Simulation summary

At the ωB97M-V/SMD//B3LYP-D4 with 12 explicit outer waters level, [Co(C3H3NS)(H2O)5]²⁺(aq) (octahedral, quartet, ligand bound by 1 ring N; ligand, in any protonation state: thiazole) shows a total IAO charge on the outer water molecules of 0.53 e.
At the ωB97M-V/SMD//B3LYP-D4 with 12 explicit outer waters level, [MoO2F4]²⁻ in aqueous solution (octahedral, singlet) shows a total IAO charge on the outer water molecules of -0.37 e.
According to ωB97M-V/SMD//B3LYP-D4 with 12 explicit outer waters, [As(C3H3O4)(OH)2](aq) (trigonal pyramidal, singlet, ligand bound by 1 carboxyl O, protonated at carboxyl O; ligand, in any protonation state: malonate) has a total IAO charge on the outer water molecules of 0.01 e.
At the ωB97M-V/SMD//B3LYP-D4 with 12 explicit outer waters level, [TaO(C2H4NO2)(OH)3]⁻ in aqueous solution (octahedral, singlet, ligand bound by 1 amine N and 1 carboxyl O; ligand, in any protonation state: glycinate) shows a total IAO charge on the outer water molecules of -0.29 e.
At the ωB97M-V/SMD//B3LYP-D4 with 12 explicit outer waters level, [WOF5]⁻ in aqueous solution (octahedral, singlet) shows a total IAO charge on the outer water molecules of -0.14 e.
According to ωB97M-V/SMD//B3LYP-D4 with 12 explicit outer waters, [Pd(C3H2O4)(H2O)2](aq) (square planar, singlet, ligand bound by 2 carboxyl O; ligand, in any protonation state: malonate) has a total IAO charge on the outer water molecules of 0.07 e.
According to ωB97M-V/SMD//B3LYP-D4 with 12 explicit outer waters, [RuF(OH)4(H2O)]⁻ in aqueous solution (octahedral, triplet) (remark: a structure keeps a stray imaginary mode) has a total IAO charge on the outer water molecules of -0.31 e.
According to ωB97M-V/SMD//B3LYP-D4 with 12 explicit outer waters, [Pb(NH2OH)(H2O)5]²⁺(aq) (pentagonal pyramidal, singlet, ligand bound by 1 O on N, protonated at amine N; ligand, in any protonation state: hydroxylamine) has a total IAO charge on the outer water molecules of 0.34 e.